- bare (110)-oriented tungsten surface, surface W atom (bonded to 10 W, and to Ta of the adsorbate; 0.1 Å below the adsorbate-free surface's top heavy atom) beside intact adsorbed TaCl5, coverage 0.88 per nm²: r²SCAN on r²SCAN+rVV10 geometries (remark: partly dissociated, with a bond stretched by over 18%; at best metastable, as a reacted form is lower) Bader charge of W (ground state) -0.15 e, Bader charge of W (with the core hole, counting its charge) -0.77 e